Crystal & Case & Functional & Remark & Electronic contribution to the mean static polarizability [Å³] \\
\hline
gaseous MoO2Cl2(thf) & name: dichlorodioxo(tetrahydrofuran)molybdenum & ωB97M-V without VV10//ωB97X-D3(BJ) & not checked against measurements & 18.2 \\